DFT results

When RhPO4 (rhodium orthophosphate) [Imma] is calculated with r²SCAN, the G is 73.0 GPa, the elastic modulus is 183 GPa, the Poisson's ratio is 0.26, the theoretical density is 4.48 g/cm^3, the bulk modulus of elasticity is 124 GPa and the universal elastic anisotropy index is 0.85. When CeMgRuRh [Pmmm] is calculated with r²SCAN, the average Bader volume of Ce is 17.8 Å^3, the average Bader volume of Mg is 5.7 Å^3, the average Bader volume of Ru is 22.7 Å^3 and the average Bader volume of Rh is 23.4 Å^3.